Computed values

Formula & Space group & Case & Theory & Adsorption energy of intact N$_{2}$ from a machine-learned potential, with geometries optimized by the same potential [eV] \\
\hline
ScCoSi (scandium cobalt silicide) & Pnma & (101) face & PET-MAD & -0.96 \\
intermetallic LiBa$_{2}$Sn(001) surface & Pnma & - & PET-MAD & -1.33 \\